First-principles data

Task: estimate the DFT (PBEsol) result for Pd4CuAl3 in P4/mmm.
Answer: bulk modulus 174 GPa

Q: What does PET-OMAD-S (machine-learned potential) give for La4Ir4ZnPd3 in P2/m?
A: The bulk modulus is 136 GPa.

Q: What does PET-OMat-S (machine-learned potential) give for La6In2N in Fm-3m?
A: The bulk modulus is 40 GPa.

Q: What does DFT (PBEsol) give for Ti3MoGa2 in P4/mmm?
A: The bulk modulus is 143 GPa.

Task: estimate the DFT (PBEsol) result for Pt6Ga8Ge in R-3.
Answer: bulk modulus 152 GPa

Task: estimate the MACE-MPA-0 (machine-learned potential) result for Zn2AlNO2 in Cmc2_1.
Answer: bulk modulus 138 GPa

Q: What does DFT (PBEsol) give for FeRhNi2 in I4/mmm?
A: The bulk modulus is 228 GPa.

Task: estimate the GAM result for ordered Ba0.75Ca0.25S in Cmmm.
Answer: bulk modulus 42 GPa

Q: What does PET-MAD-S 1.6 (machine-learned potential) give for Be2SnSiSb4 in I-4?
A: The bulk modulus is 56 GPa.

Task: estimate the EAM (force field) result for WAu4 in I4/m.
Answer: bulk modulus 160 GPa

Task: estimate the rVV10 result for ordered Sn0.8Ge0.2Se2 in C2/m.
Answer: bulk modulus 35 GPa

Q: What does DFT (PBEsol) give for Cd3HgSe2Te2 in Amm2?
A: The bulk modulus is 46 GPa.

Q: What does r2SCAN meta-GGA give for Ba2SrIn2As4 in C2/m?
A: The bulk modulus is 40 GPa.

Q: What does PET-OMat-S (machine-learned potential) give for Cr12Fe2Ru in I4/m?
A: The bulk modulus is 199 GPa.

Task: estimate the r2SCAN meta-GGA result for Y3Au2Al in P4/mmm.
Answer: bulk modulus 82 GPa

Q: What does MACE-MPA-0 (machine-learned potential) give for Ba4SrCaO6 in C2/m?
A: The bulk modulus is 70 GPa.

Task: estimate the MACE-MPA-0 (machine-learned potential) result for NiAu8 in I4/mmm.
Answer: bulk modulus 139 GPa

Q: What does rVV10 give for Hf2TiSnS8 in C2/m?
A: The bulk modulus is 38 GPa.

Q: What does DFT (PBEsol) give for Mn3Al3SiGe2 in Fmm2?
A: The bulk modulus is 170 GPa.

Task: estimate the DFT (PBEsol) result for K2AgCoH6 in P-3m1.
Answer: bulk modulus 26 GPa

Q: What does r2SCAN meta-GGA give for Ta5VCr2 in I4/mmm?
A: The bulk modulus is 209 GPa.

Task: estimate the DFT (PBEsol) result for AgCd2AlS4 in I-42m.
Answer: bulk modulus 67 GPa

Q: What does SevenNet-0 (machine-learned potential) give for LaUAs2 in P4/mmm?
A: The bulk modulus is 67 GPa.

Task: estimate the HSE06+D3 result for BeS in P-3m1.
Answer: bulk modulus 40 GPa
In the lab, BeS (F-43m) shows a bulk modulus of 105 GPa.

Task: estimate the SevenNet-0 (machine-learned potential) result for Ba2PdCuP2 in P-6m2.
Answer: bulk modulus 60 GPa

Q: What does r2SCAN meta-GGA give for ZrMo2Ga4 in I4/mmm?
A: The bulk modulus is 163 GPa.

Q: What does r2SCAN meta-GGA give for MgHgZn2Te4 in I-4?
A: The bulk modulus is 44 GPa.

Task: estimate the rVV10 result for GaAlSeS in P3m1.
Answer: bulk modulus 33 GPa

Task: estimate the DFT (PBEsol) result for ordered AgTe0.5S0.5 in Cmc2_1.
Answer: bulk modulus 57 GPa

Q: What does MACE-MPA-0 (machine-learned potential) give for ordered Mg0.2Cd0.8S in R3m?
A: The bulk modulus is 52 GPa.

Task: estimate the r2SCAN meta-GGA result for CoAuSn6 in R-3.
Answer: bulk modulus 67 GPa

Task: estimate the HSE06 hybrid DFT result for Pd3Te4 in Fd-3m.
Answer: bulk modulus 82 GPa